Relaxed structures from a DFT study of As on Ge's site next to C on Ge's site in Ge (Fd-3m); at the measured lattice

They can include metastable forms, forms that only their symmetry keeps from distorting, and reference structures, such as a clean host or a free molecule. Many lattices were held, and may come from another functional. Learned potentials proposed many of the starting structures, and made any amorphous part.

A supercell with the defect (1 As, 1 C and 62 Ge atoms, charge -1), relaxed in r2SCAN:
64
Lattice="-11.3141 0.0001 0 -0.0001 11.3155 0 0 0 -11.3156" pbc="T T T"
Ge -4.898 0.734 -10.693
Ge -2.115 3.451 -10.709
Ge -2.061 9.265 -10.679
Ge -10.615 0.636 -10.582
Ge -7.776 3.541 -10.629
Ge -10.594 6.353 -10.609
Ge -4.922 6.37 -10.626
Ge -7.743 9.181 -10.596
Ge -6.348 2.123 -9.23
Ge -0.703 2.1 -9.219
Ge -9.194 4.93 -9.186
Ge -3.513 4.917 -9.25
Ge -6.326 7.772 -9.185
Ge -0.681 7.811 -9.225
Ge -9.156 10.587 -9.182
Ge -3.517 10.632 -9.237
Ge -7.784 0.705 -7.752
Ge -2.139 0.722 -7.781
Ge -10.628 3.513 -7.776
Ge -4.96 3.553 -7.807
Ge -7.787 6.372 -7.787
Ge -2.127 6.377 -7.792
Ge -10.594 9.193 -7.767
Ge -4.922 9.211 -7.784
Ge -3.566 2.142 -6.375
Ge -0.715 4.942 -6.357
Ge -6.38 4.959 -6.373
Ge -6.325 10.632 -6.363
Ge -0.711 10.616 -6.375
Ge -9.25 2.102 -6.324
Ge -9.193 7.772 -6.343
Ge -3.513 7.835 -6.331
Ge -7.817 3.543 -4.958
Ge -4.96 6.392 -4.968
Ge -7.776 9.214 -4.955
Ge -10.711 0.689 -4.856
Ge -4.941 0.728 -4.913
Ge -2.153 3.507 -4.921
Ge -10.628 6.361 -4.928
Ge -2.114 9.295 -4.865
Ge -6.395 2.14 -3.554
Ge -3.567 4.962 -3.556
Ge -9.25 4.909 -3.517
Ge -6.348 7.815 -3.537
Ge -0.703 7.804 -3.515
Ge -9.22 10.587 -3.516
Ge -0.985 1.952 -3.366
Ge -3.401 10.874 -3.399
C -2.324 0.808 -2.222
Ge -7.801 0.71 -2.125
Ge -10.711 3.441 -2.104
Ge -4.942 3.499 -2.142
Ge -7.785 6.337 -2.119
Ge -2.139 6.367 -2.137
Ge -10.614 9.167 -2.05
Ge -4.897 9.278 -2.149
Ge -3.401 1.986 -0.972
As -0.802 10.841 -0.94
Ge -9.22 2.102 -0.685
Ge -6.325 4.949 -0.731
Ge -0.712 4.961 -0.715
Ge -9.155 7.767 -0.686
Ge -3.516 7.824 -0.73
Ge -6.364 10.618 -0.717

A supercell with the defect (1 As, 1 C and 62 Ge atoms, charge -1), relaxed in PBEsol:
64
Lattice="-11.3141 0.0001 0 -0.0001 11.3155 0 0 0 -11.3156" pbc="T T T"
Ge -4.886 0.715 -10.693
Ge -2.129 3.472 -10.693
Ge -10.643 0.708 -10.645
Ge -7.777 3.534 -10.618
Ge -10.609 6.363 -10.61
Ge -4.948 6.364 -10.618
Ge -7.777 9.196 -10.61
Ge -2.122 9.23 -10.645
Ge -6.336 2.115 -9.235
Ge -0.719 2.126 -9.206
Ge -9.194 4.944 -9.195
Ge -3.529 4.923 -9.235
Ge -6.357 7.78 -9.195
Ge -0.7 7.795 -9.209
Ge -9.208 10.601 -9.209
Ge -3.541 10.62 -9.206
Ge -7.781 0.715 -7.782
Ge -2.129 0.715 -7.781
Ge -10.616 3.534 -7.778
Ge -4.956 3.542 -7.8
Ge -7.783 6.37 -7.784
Ge -2.13 6.367 -7.782
Ge -10.609 9.196 -7.777
Ge -4.948 9.203 -7.778
Ge -3.549 2.135 -6.371
Ge -6.368 4.955 -6.369
Ge -9.194 7.781 -6.358
Ge -0.71 10.611 -6.367
Ge -9.233 2.115 -6.337
Ge -0.72 4.927 -6.342
Ge -3.529 7.82 -6.337
Ge -6.341 10.621 -6.342
Ge -7.799 3.542 -4.956
Ge -4.956 6.386 -4.956
Ge -10.691 0.715 -4.886
Ge -4.903 0.72 -4.903
Ge -2.135 3.489 -4.903
Ge -10.616 6.364 -4.948
Ge -7.777 9.203 -4.948
Ge -2.129 9.278 -4.886
Ge -6.37 2.135 -3.549
Ge -9.234 4.923 -3.53
Ge -3.549 4.956 -3.549
Ge -6.336 7.82 -3.53
Ge -0.719 7.792 -3.541
Ge -9.205 10.62 -3.541
Ge -0.938 1.944 -3.358
Ge -3.358 10.839 -3.358
C -2.182 0.768 -2.183
Ge -7.78 0.715 -2.129
Ge -10.692 3.472 -2.129
Ge -4.903 3.489 -2.135
Ge -7.781 6.367 -2.13
Ge -2.129 6.366 -2.129
Ge -10.643 9.23 -2.122
Ge -4.886 9.279 -2.129
Ge -3.357 1.943 -0.938
As -0.927 10.827 -0.926
Ge -9.205 2.127 -0.719
Ge -6.341 4.927 -0.72
Ge -0.71 4.952 -0.71
Ge -9.208 7.795 -0.7
Ge -3.54 7.792 -0.719
Ge -6.366 10.611 -0.71

A supercell with the defect (1 As, 1 C and 62 Ge atoms, charge -1), relaxed in RPBE:
64
Lattice="-11.3141 0.0001 0 -0.0001 11.3155 0 0 0 -11.3156" pbc="T T T"
Ge -4.882 0.717 -10.695
Ge -2.131 3.469 -10.695
Ge -10.642 0.692 -10.644
Ge -7.778 3.531 -10.619
Ge -10.607 6.36 -10.608
Ge -4.945 6.365 -10.619
Ge -7.773 9.193 -10.608
Ge -2.106 9.229 -10.643
Ge -6.335 2.112 -9.236
Ge -0.716 2.121 -9.21
Ge -9.192 4.94 -9.193
Ge -3.526 4.922 -9.236
Ge -6.354 7.779 -9.193
Ge -0.698 7.791 -9.205
Ge -9.204 10.599 -9.205
Ge -3.535 10.617 -9.21
Ge -7.781 0.717 -7.782
Ge -2.128 0.714 -7.781
Ge -10.618 3.532 -7.779
Ge -4.956 3.542 -7.802
Ge -7.783 6.369 -7.783
Ge -2.131 6.367 -7.782
Ge -10.607 9.194 -7.774
Ge -4.945 9.205 -7.779
Ge -3.55 2.136 -6.372
Ge -6.368 4.954 -6.369
Ge -9.192 7.779 -6.355
Ge -0.709 10.611 -6.366
Ge -9.235 2.113 -6.336
Ge -0.72 4.93 -6.345
Ge -3.526 7.822 -6.336
Ge -6.344 10.621 -6.345
Ge -7.801 3.543 -4.957
Ge -4.956 6.388 -4.957
Ge -10.693 0.717 -4.883
Ge -4.909 0.719 -4.909
Ge -2.133 3.495 -4.909
Ge -10.618 6.365 -4.946
Ge -7.778 9.205 -4.946
Ge -2.131 9.28 -4.883
Ge -6.372 2.136 -3.55
Ge -3.55 4.958 -3.55
Ge -9.235 4.922 -3.527
Ge -6.335 7.822 -3.527
Ge -0.716 7.795 -3.536
Ge -9.209 10.617 -3.536
Ge -0.943 1.951 -3.366
Ge -3.365 10.844 -3.366
C -2.199 0.785 -2.199
Ge -7.78 0.714 -2.128
Ge -10.693 3.469 -2.131
Ge -4.909 3.495 -2.133
Ge -7.781 6.367 -2.131
Ge -2.128 6.367 -2.128
Ge -10.642 9.229 -2.106
Ge -4.882 9.28 -2.131
Ge -3.365 1.951 -0.943
As -0.926 10.827 -0.926
Ge -9.209 2.122 -0.716
Ge -6.344 4.93 -0.72
Ge -0.709 4.951 -0.709
Ge -9.204 7.791 -0.698
Ge -3.535 7.795 -0.716
Ge -6.365 10.611 -0.709
